DFT results

Task: estimate the DFT (r2SCAN) result for volume diffusion of chlorine in tungsten (remark: this method missed its lab check).
Answer: Cl_W–V_W pair migration barrier 2.94 eV and migration barrier of the Cl interstitial or interstitialcy 0.11 eV

Task: estimate the rev-vdW-DF2 result for Al(CH$_{3}$)$_{3}$ on the (10-15) face of ruthenium precovered by N,N′-dimethylacetamidinate at 2.4 per nm² (1.69 nm² cell, Me-amd: N,N'-dimethylacetamidinate) (remark: this method missed its lab check on clean surfaces; an adsorbed state may be short-lived; it may split as it lands).
Answer: binding energy to the surface (negative if bound) -2.05 eV

Task: estimate the DFT (r2SCAN) result for Mo on the Al site in alpha-aluminum(III) oxide (R-3c) (net spin 2 μB at charge +1 and 3 μB at charge 0).
Answer: configuration-coordinate difference ΔQ between the q = +1 and q = 0 equilibrium geometries 0.89 amu^½ Å and largest atom displacement on changing charge state, +1/0 0.07 Å

Q: What does HSE06-D3(BJ)//r²SCAN+rVV10 give for the reaction Sn-O-H* + AlMe3 → Sn-O-AlMe2* + CH4 (next cycle's ligand exchange; following O-H* + SnCl4 → O-SnCl3* + HCl and then O-SnCl3* + H2O → O-SnCl2(OH)* + HCl and then O-SnCl2(OH)* + H2O → O-SnCl(OH)2* + HCl and then O-SnCl(OH)2* + H2O → O-Sn(OH)3* + HCl; the grafted Sn is bonded to one O and one OH of the surface) on hydroxylated α-cristobalite SiO$_{2}$(101) (single silanols, 4.9 OH/nm²) (1.63 nm² cell) (remark: the starting surface has a lower form)?
A: The E$_{LUMO}$ of the reacted slab vs. vacuum (any gas-phase product removed) is -2.70 eV.